[TiF$_{3}$(OH)(H$_{2}$O)$_{2}$] in water, S = 0 state in a distorted octahedral environment; ωB97M-V/SMD//B3LYP-D4 with no outer waters; intrinsic atomic orbital charge on Ti 1.61 e; mean intrinsic atomic orbital charge per F ligand -0.53 e; mean intrinsic atomic orbital charge per water ligand 0.15 e; intrinsic atomic orbital charge on the hydroxide ligand -0.31 e; intrinsic atomic orbital charge on the most positive H 0.437 e
AlN (10$\bar{1}$0) face with all top aluminum sites singly occupied by NH$_{2}$ and all top nitrogen sites singly occupied by hydrogen, W atom (in F5W; bonded to 5 F, and to N of the surface) of the adsorbed product of the step N-H* + WF6 → N-WF5* + HF, adsorbed at an areal density of 1.08/nm²; r2SCAN+rVV10 (remark: the product may have lower forms); shortest bond length W-F 1.86 Å; longest bond length W-F 1.98 Å; bond length W-N (to the surface) 1.77 Å; height above the adsorbate-free surface's top heavy atom 1.5 Å
am-InGaZnO$_{4}$, In atom (bonded to 5 O; 3.45 Å from the defect) at an O vacancy (charge 0; the missing O was bonded to 1 Ga and 2 Zn; nearest metals Zn at 1.6 Å, Ga at 1.7 Å, Zn at 1.8 Å, Zn at 2.7 Å and Zn at 3.3 Å); DFT (r2SCAN) (remark: not checked against measurements; a learned potential made the glass; with the core hole its sign may differ); initial-state In 1s binding-energy shift (relative to its element's mean in the defect-free film) -0.07 eV; initial-state In 1s binding-energy shift (relative to the same atom without the defect) 0.00 eV
wurtzite GaN with Gd on 50% of the cation sites, stress-free, one quasi-random Ga24Gd24N48 cell; r2SCAN+rVV10; volume per cation site 29.38 Å³; c/a ratio 1.478; mean internal parameter u 0.4039
Be + Bi system (two neutral atoms in free space), lowest state found, a positive value means Bi is the positive end of the dipole; scalar-relativistic r2SCAN; dipole moment (1.6 Å apart) -1.32 D; dipole moment (1.8 Å apart) -1.85 D; dipole moment (2 Å apart) -2.07 D; dipole moment (2.2 Å apart) 0.87 D
amorphous SiO2 with 4.1 OH per nm², reaction Mo(C6H6)2 → Mo(C6H6)* + C6H6, 1.45 nm² cell; r2SCAN+rVV10 (remark: one patch of a glass that a learned potential made; the slab has a lower form); length of the new Mo-O bond in the product 2.34 Å
bare (0001) face of beta-Si$_{3}$N$_{4}$, surface N atom (bonded to 2 Si, and to O of the adsorbate; 0.2 Å below the adsorbate-free surface's top heavy atom) beside reacted O3 (split into O (on Si) and O2 (on N and Si)), adsorbed at an areal density of 0.67/nm²; r2SCAN ΔSCF on r2SCAN+rVV10 geometries (remark: its lab check passed, but had no case like this; the surface is metastable, as it has a lower form; other products may be lower; less sure, as electrons probably drifted into a level that the hole pulls down); core-level N 1s binding energy (from the vacuum level of the adsorbate-free surface, calibrated to one measured line) 405.22 eV; core-level N 1s binding-energy shift (relative to the substrate's own line) 2.58 eV; final-state (screening) part of the N 1s shift (relative to the substrate's own line) -0.22 eV
the gas-phase reaction PtMe2(tmeda) → PtMe2 + tmeda, tmeda: tetramethylethylenediamine; a collision-limit estimate on CCSD(T)//PBE0-D3(BJ) (remark: not checked against measurements); log10 of an upper bound on the high-pressure rate constant in s⁻¹ (200 °C) -4.4; log10 of an upper bound on the high-pressure rate constant in s⁻¹ (300 °C) -0.1; log10 of an upper bound on the high-pressure rate constant in s⁻¹ (400 °C) 2.8